Calculated properties

Q: What does r2SCAN+U give for AlFeCuO4 (#91) (remark: may be too low, without LO-TO splitting)?
A: The phonon cutoff frequency is 694 cm^-1.

Task: estimate the r2SCAN result for MnSn2 (I4/mcm).
Answer: phonon cutoff frequency 224 cm^-1, mean vibrational frequency 116 cm^-1, Θ_D from the first moment of the phonon DOS 223 K, width of the largest phonon bandgap 0 cm^-1, vibrational zero-point energy 21.6 meV atom⁻¹ and constant-volume specific heat capacity at 298 K 0.248 J g⁻¹ K⁻¹